The band of the Si-O stretch of OH bonded to Si (mixed with the bend of OH bonded to Si; motion of the slab's own bonds; 8 modes per cell) at the reacting site before the step O-H* + SiMe3Cl → O-SiMe2Cl* + CH4 on α-cristobalite SiO2(101) with 4.9 single silanols per nm² (1.6 nm² cell) was studied in r2SCAN+rVV10 (remark: such values missed their lab check in r2SCAN+rVV10), where its intensity-weighted harmonic frequency ΣI_iω_i/ΣI_i equals 919 cm^-1 and its harmonic vibrational frequency upon H-to-D isotopic substitution equals 872 cm^-1.
Within rev-vdW-DF2, the band of the bend of OH bonded to two Hf (the 2nd highest in wavenumber of 4 such; one mode per cell) at the reacting site after the step O-H* + O-Hf(OH)3* → (O)2Hf(OH)2* + H2O (earlier: HfCl4 binds at O-H and loses Cl as HCl, then H2O replaces the grafted group's Cl with OH, releasing HCl (three times)) on HfO₂(1̄11) (monoclinic, hydroxylated, terminal OH 2.3/nm², bridging OH 2.3/nm²) (supercell cross-section 1.3 nm²) (remark: such values missed their lab check in r2SCAN+rVV10; the product may have lower forms) is found to have a harmonic frequency ω of 932 cm^-1.
The band of the rock of CH3 bonded to Mo and Si (the 3rd highest in wavenumber of 3 such; one mode per cell) at the reacting site before the step Cl* + SiMe3* → SiMe3Cl (earlier: SiMe3Cl dissociates at its bond to Cl) on bare Mo(110) surface (supercell cross-section 1.1 nm²) was studied in GGA-PBEsol (remark: such values missed their lab check in r2SCAN+rVV10), where its harmonic frequency ω equals 674 cm^-1.
The band of the rock of CH3 bonded to N (the 2nd highest in wavenumber of 3 such; 2 modes per cell) at the reacting site before the step N-Hf(NH2)(NMe2)2* + NH3 → N-Hf(NH2)2(NMe2)* + HNMe2 (earlier: Hf(NMe2)4 binds at N-H and loses NMe2 as HNMe2, then NH3 replaces the grafted group's NMe2 with NH2, releasing HNMe2) on β-Si3N4(0001) with 6.0 NH2 and 6.0 NH per nm² (1.5 nm² cell) was studied in r2SCAN+rVV10 (remark: such values missed their lab check in r2SCAN+rVV10), where its intensity-weighted harmonic frequency ΣI_iω_i/ΣI_i equals 1147 cm^-1 and its harmonic vibrational frequency upon H-to-D isotopic substitution equals 924 cm^-1.
Within PBEsol at r2SCAN's lattice, yttrium-site silicon complexed with hydrogen in an interstitial position in bixbyite yttrium(III) oxide (charge +2, C1 symmetry, local vibrational mode: the 3rd highest of 7, a bend or wag of H across its bond to O) is found to have a harmonic frequency ω of 930 cm^-1.
Within GGA-PBEsol, the band of the bend of OH bonded to Hf and two La (the 3rd highest in wavenumber of 4 such; one mode per cell) at the reacting site before the step O-HfCl3* + H2O → O-HfCl2(OH)* + HCl (earlier: HfCl4 binds at O-H and loses Cl as HCl) on (0001)-oriented hexagonal La₂O₃ with a hydroxylated surface (OH coverage: 10.0 nm⁻²) (supercell cross-section 1.2 nm²) (remark: such values missed their lab check in r2SCAN+rVV10; one of several forms of this termination; less sure, as it couples to atoms that were held) is found to have a harmonic frequency ω of 873 cm^-1.
The band of the O-H stretch of hydrogen-bonded OH bonded to two Al (the highest in wavenumber of 4 such; one mode per cell) at the reacting site after the step O-H* + (O)2HfCl2* → (O)3HfCl* + HCl (earlier: HfCl4 binds at O-H and loses Cl as HCl, then the grafted group loses Cl as HCl to another O-H) on α-Al₂O₃(0001) (hydroxylated, bridging OH: 15.3 nm⁻²) (supercell cross-section 1.4 nm²) was studied in rev-vdW-DF2 (remark: such values missed their lab check in r2SCAN+rVV10; the product may have lower forms), where its harmonic frequency ω equals 3699 cm^-1.
The band of the symmetric Al-Si stretch of Si bonded to three Al and two C (mixed with the motion of the slab's own bonds; one mode per cell) at the reacting site after the step SiMe3* → SiMe2* + Me* (earlier: SiMe3(NMe2) dissociates at its bond to NMe2) on bare Al(111) (1.1 nm² cell) was studied in r2SCAN+rVV10 (remark: such values missed their lab check in r2SCAN+rVV10; the product may have lower forms), where its harmonic frequency ω equals 300 cm^-1 and its harmonic vibrational frequency upon H-to-D isotopic substitution equals 289 cm^-1.